Calculations on PtSeS in P3m1 with DFT (LDA) yield a density of states within about 0.4 eV of the Fermi level of 0.177 states/eV per atom.
With r2SCAN-L, we obtain for a neutral Vac_Pd center (site 2 of 3) in In6AuPd5 in P2/m (cell size N_atoms = 24) a density of states within about 0.4 eV of the Fermi level of 0.340 states/eV per atom.
With DFT-HSE06, we obtain for a neutral La_Y center in AlGaYLa in F-43m (cell size N_atoms = 32) a density of states within about 0.4 eV of the Fermi level of 0.339 states/eV per atom.
Calculations on Cd2BaLi2Ge2 in C2/m with DFT-r2SCAN yield a density of states within about 0.4 eV of the Fermi level of 0.228 states/eV per atom.
Calculations on Al3TiZr2 in P63/mmc with DFT-PBEsol yield a density of states within about 0.4 eV of the Fermi level of 0.947 states/eV per atom, a shear modulus (Hill average) of 65.34 GPa, a Young's modulus (Hill average) of 164.8 GPa, an elastic constant C11 of 204.8 GPa, an elastic constant C12 of 58.72 GPa and an elastic constant C13 of 76.76 GPa.
With DFT-HSE06, we obtain for a neutral Rh vacancy (5-fold site) in ZrRh6Ge4 in P-6m2 (33-atom cell) a density of states within about 0.4 eV of the Fermi level of 0.298 states/eV per atom.
Calculations on Co7FeMn2 in P1 with DFT-PBEsol yield a density of states within about 0.4 eV of the Fermi level of 1.343 states/eV per atom, a spin polarisation near the Fermi level of -27.82 %, a largest spin moment on one atom of 2.571 μB and an energy of mixing from MnFe4 and MnCo4 in the C2/m structure of -7.169 meV/atom.
With r2SCAN+D3(BJ), we obtain for Mo2Se3S in P-1 a density of states within about 0.4 eV of the Fermi level of 0.277 states/eV per atom.
Calculations on an I_Cl center in a sheet of OsO2Cl2 (1/8 substitution) with DFT-PBEsol yield a density of states within about 0.4 eV of the Fermi level of 0.694 states/eV per atom and a spin polarisation near the Fermi level of -1.41 %.
With DFT-r2SCAN, we obtain for a Fe_Ni center in NiCo5Ge2Si4 in Pmm2 (1/4 substitution) a density of states within about 0.4 eV of the Fermi level of 0.356 states/eV per atom, a spin polarisation near the Fermi level of -21.08 %, a net spin moment of the cell of 15.69 μB and a largest spin moment on one atom of 1.392 μB.
With vdW-DF-cx, we obtain for a Zr_In center in D019 InTi3 in P63/mmc (x_Zr = 25%) a density of states within about 0.4 eV of the Fermi level of 1.242 states/eV per atom.
With rVV10, we obtain for N substituting for C (site 2 of 8) in WSi7C8 in Pm (1 in 16) a density of states within about 0.4 eV of the Fermi level of 0.175 states/eV per atom.
Calculations on a neutral Mg_Rh center in Zn2Rh3MgO8 in R-3m (cell size N_atoms = 28) with DFT (LDA) yield a density of states within about 0.4 eV of the Fermi level of 0.610 states/eV per atom.
With r2SCAN+D3(BJ)-ATM, we obtain for a neutral Sc_Cu center in Cu4ScP2 in P42/mnm (cell size N_atoms = 28) a density of states within about 0.4 eV of the Fermi level of 0.263 states/eV per atom.
With DFT-r2SCAN, we obtain for Al replacing Bi in A15 Nb3Bi (1 in every 8 substituted) a density of states within about 0.4 eV of the Fermi level of 0.833 states/eV per atom.
Calculations on a Ga_Al center in AlNi2Nb in P63/mmc (1/8 substitution) with DFT (LDA) yield a density of states within about 0.4 eV of the Fermi level of 0.580 states/eV per atom.
Calculations on post-perovskite calcium ruthenium trioxide with rVV10 yield a density of states within about 0.4 eV of the Fermi level of 0.708 states/eV per atom.
Calculations on AlCo3Si5 in C2/c with HSEsol yield a density of states within about 0.4 eV of the Fermi level of 0.339 states/eV per atom.
With DFT (LDA), we obtain for Al11Cu5 in P4mm a density of states within about 0.4 eV of the Fermi level of 0.331 states/eV per atom.
Calculations on Ti2Si3 in Fmmm with vdW-DF3-opt1 yield a density of states within about 0.4 eV of the Fermi level of 0.365 states/eV per atom.
With DFT-HSE06, we obtain for a Pb_Sb center in FeZr5Sb3 in P63/mcm (1/12 substitution) a density of states within about 0.4 eV of the Fermi level of 0.490 states/eV per atom and a spin polarisation near the Fermi level of 12.60 %.
With HSE03, we obtain for a neutral Nb_Ti center (next to 6 Nb and 8 Ti) in NbTi in I4/mmm (cell size N_atoms = 32) a density of states within about 0.4 eV of the Fermi level of 1.375 states/eV per atom.
With DFT-PBEsol, we obtain for Al substituting for Pt (site 5 of 5) in TaPt14Cu in P4/mmm (3.57% Al) a density of states within about 0.4 eV of the Fermi level of 0.937 states/eV per atom.
Calculations on a neutral Vac_Br center (4-fold site) in AgRbBr3 in I4/m (cell size N_atoms = 30) with DFT-r2SCAN yield a density of states within about 0.4 eV of the Fermi level of 0.290 states/eV per atom.